We ran PBEsol+D3 on BiInOS2 (space group P4/nmm, No. 129) (remark: doubtful: it includes the strain energy of another functional's geometry) and found that its formation energy from the elements is -0.9 eV per atom.

When TaW3Co8 (space group P-4m2, No. 115) is calculated with SevenNet-l3i5 (machine-learned potential), the formation energy from the elements is -0.2 eV per atom.

We ran HSE06 hybrid DFT on Nb2AgTe4 (space group P3m1, No. 156) (remark: doubtful: it includes the strain energy of another functional's geometry) and found that its formation energy from the elements is -0.5 eV per atom.

When AgAuBr4 (space group C2/m, No. 12) is calculated with PBEsol+D3(BJ) (remark: doubtful: it includes the strain energy of another functional's geometry), the formation energy from the elements is -0.4 eV per atom.

When NiCd8 (space group I4/mmm, No. 139) is calculated with MACE-MPA-0 (machine-learned potential), the formation energy from the elements is 0.0 eV per atom.

When Au2AlBSe4 (space group I-4) is calculated with r2SCAN meta-GGA, the formation energy from the elements is -0.3 eV per atom.

We ran r2SCAN meta-GGA on AgGaOS (space group P2_1/c, No. 14) and found that its formation energy from the elements is -1.0 eV per atom.

When Hf3Cr2C2N3 (space group I4mm, No. 107) is calculated with PET-OMat-S (machine-learned potential), the formation energy from the elements is -0.9 eV per atom.